Q: What does r2SCAN ΔSCF on r2SCAN+rVV10 geometries give for a surface Hf atom (bonded to 6 O, and to N of the adsorbate; 2.0 Å below the adsorbate-free surface's top heavy atom) beside intact adsorbed SiH2(NMe2)2 on hydroxylated m-HfO₂(1̄11) with terminal and bridging OH coverages of 2.3 and 2.3 nm⁻² (surface concentration Γ = 0.76 nm⁻²) (remark: its lab check passed, but had no case like this; its calibration, in a metal, may not carry over; a bond of the surface opens; less sure for a transition metal in a compound)?
A: The Hf 4f7/2 binding energy (referenced to the vacuum level of the adsorbate-free surface, calibrated to one measured line) is 21.70 eV.